Simulation summary

formula  space group  system  theory  ΔE vs. the undeformed cell [meV/atom]  stress along the uniaxial loading direction (positive for tension) [GPa]
HfZrTi2NbN5  Imm2  +2% uniaxial strain along [010]  PET-OMAD-S (machine-learned potential)  6.548  9.482